Computed values

At the ωB97X-D3(BJ) level, gaseous H3PO3⁺ (doublet, cation of: phosphonic acid) shows a sum of Hirshfeld atomic charges within each OH group of 0.12 e, a Hirshfeld charge of the PH group of 0.78 e, a Hirshfeld charge on the O atom not bonded to H of -0.02 e, a Hirshfeld spin population of each OH fragment of 0.05, a Hirshfeld spin population on the PH group of 0.04 and a spin population (Hirshfeld) on the O atom with no O–H bond of 0.86. At the ωB97X-D3(BJ) level, gaseous PhPO3H2⁺ (doublet, cation of: phenylphosphonic acid) shows a sum of Hirshfeld atomic charges within each OH group of -0.01 e, a net atomic charge of phosphorus in the Hirshfeld scheme of 0.52 e, a Hirshfeld charge on the O atom not bonded to H of -0.39 e, a Hirshfeld charge on the C atom not bonded to H of -0.04 e, a minimum Hirshfeld charge on a single CH group of 0.11 e and a most positive CH group charge (Hirshfeld) of 0.23 e. At the ωB97X-D3(BJ) level, gaseous H3PO3 (name: phosphonic acid) shows a sum of Hirshfeld atomic charges within each OH group of -0.03 e, a Hirshfeld charge of the PH group of 0.51 e and a Hirshfeld charge on the O atom not bonded to H of -0.43 e.